First-principles data

LiZnInP2 (P-4m2, tetragonal), temperature: 300 / r2SCAN / lattice thermal conductivity in its best direction at 300 K by the Boltzmann equation in r2SCAN 9.94 W/(m K) / mean lattice thermal conductivity with one isotope of each element at 300 K by the Boltzmann equation in r2SCAN 9.01 W/(m K) / share of the heat-carrying phonons' scattering that is by four-phonon collisions at 300 K by the Boltzmann equation in r2SCAN 9.1 % / free path beyond which half of the heat is carried at 300 K by the Boltzmann equation in r2SCAN 120.3 nm / lattice thermal conductivity along a at 300 K by the Boltzmann equation in r2SCAN 9.94 W/(m K) / lattice thermal conductivity along b at 300 K by the Boltzmann equation in r2SCAN 9.94 W/(m K)
Cs2MgTe2 (Ibam, orthorhombic) / r²SCAN+rVV10 / computed band gap 2.78 eV